Computed values

r2SCAN+D3(BJ) gives CdZn5S5Se (space group P3m1) a reciprocal of the direction-averaged inverse hole effective mass of 0.472 mₑ.